r2SCAN-D4//ωB97X-D3(BJ) run on gas-phase proton-transfer reaction Sn(OH)₂Cl₂ + H₂O → Sn(OH)₃Cl + HCl (remark: the same calculation in ωB97M-V missed its lab check on activation energies; the saddle lies below the separated products) finished: singlet TS enthalpy relative to isolated reactants (T = 298 K) = 21.2 kJ mol⁻¹
HSE06 on r2SCAN geometries run on amorphous InGaO_x (In/Ga = 1/1), In atom (bonded to 6 O; 3.94 Å from the defect) at interstitial H (charge -1; as a hydroxyl; nearest metals In at 2.5 Å, In at 2.5 Å, In at 2.6 Å, In at 2.8 Å and Ga at 3.0 Å) (remark: such values missed their lab check, which had only other elements; a learned potential made the glass; metals trap two of the electrons, and in HSE06 such forms are almost never as stable as charge +1; includes a lasting rearrangement of the glass; the sign means little, as η is near 1) finished: quadrupole coupling constant C_Q of ¹¹⁵In = -116 MHz
r2SCAN on r2SCAN+rVV10 geometries run on bare monoclinic HfO2(-111), C atom (bonded to O and Co, and to O of the surface) of intact adsorbed CoCp(CO)2, coverage 0.76 per nm² (remark: less sure, as electrons probably drifted into a level that the hole pulls down) finished: Bader atomic charge q(C) in the core-hole final state, hole charge counted = 0.36 e, adsorbate's uptake of Bader electrons in response to core ionisation (overstates the charge transfer) = 0.70
rev-vdW-DF2 run on Si2Cl6 adsorbed on Si-terminated CoSi2(111) precovered with 0.7 iPr-dad per nm², 1.49 nm² cell, iPr-dad: 1,4-diisopropyl-1,4-diazabutadiene (remark: this method missed its lab check on clean surfaces) finished: adsorbate binding energy (negative = attractive) = -0.70 eV
DD-RSH-CAM run on monoclinic ZrO2 in P21/c, interstitial Ti (remark: a lower state may be missing; this method missed its lab check on levels) finished: ZPL energy for electron capture by the +4 charge state = 3.18 eV, E_rel (e⁻ capture at q = +4) = 1.23 eV, average vibrational quantum for electron capture by a centre of charge +4 = 74 meV, lower-bound Huang-Rhys factor for capture of an electron by the defect with charge +4 = 16.6, classical activation energy for non-radiative electron capture by a centre of charge +4 = 0.77 eV, free-to-bound emission peak (radiative electron capture, initial q = +4) = 1.95 eV
rev-vdW-DF2 run on bilayer of GaSe-type GaInS2 (S-In-Ga-S from the bottom) on SnS2 in AbC CbbC stacking, stacking notation starts at the bottom, capitals mark anions, common in-plane lattice imposed on the layers (remark: not checked against measurements) finished: energy relative to AbC AccA stacking = 74.90 meV per unit cell, interlayer distance between facing atomic planes = 3.652 angstrom, potential step ΔV (upper minus lower vacuum) = 354.9 mV
HSE06+rVV10 on r2SCAN+rVV10 geometries run on one Ta atom on free-standing pristine monolayer h-BN, at 2% biaxial tension, where it lands, in a periodic sheet of 72 atoms finished: highest occupied level relative to vacuum on the atom side = -4.35 eV, LUMO energy relative to the vacuum level on the atom's side = -2.46 eV
DFT (r2SCAN) run on 2H-MoS2 in P63/mmc, O on S's site, 2H polytype, at the measured lattice, charge 0, C3v symmetry, local vibrational mode: the 3rd highest of 3, mostly of atoms other than the defect's O, in a phonon gap (remark: its lab check passed, but had no case like this) finished: harm. freq. = 251 cm-1